Calculated properties

* WIrO5 (010) surface (Amm2, orthorhombic), 5.9 Å film: GGA-PBE (remark: doubtful: it includes the strain energy of another functional's geometry) γ_surf 0.8 J/m^2